First-principles data

Compound	Space group	Case	Method	Lattice constant c [Å]	Mean distance to the nearest neighbour [Å]	Shortest distance from B to its first shell of neighbours [Å]
BaBO3	P1, no. 1	at 1.5 GPa	DFT (r2SCAN)	7.952	1.625	1.327